## bare β-Si3N4(0001), surface Si atom (bonded to 3 N, and to C of the adsorbate; 0.3 Å below the adsorbate-free surface's top heavy atom) beside intact adsorbed SiMe4, coverage 0.67 per nm²
r²SCAN+rVV10 results
remark: the surface is metastable, as it has a lower form; at best metastable, as a reacted form is lower
shortest Si-N bond distance: 1.62 Å
max. Si-N bond distance: 1.81 Å
surface–adsorbate Si–C bond length: 2.01 Å